{"compound": "cubic perovskite BaGeO3", "system": "initial symmetry C2/m", "method": "WC", "volume [Å³ per atom]": 12.3}